Simulation summary

- SrCa2Te3 (P-3m1): r2SCAN lattice parameter a 4.588 angstrom, lattice constant c 11.24 angstrom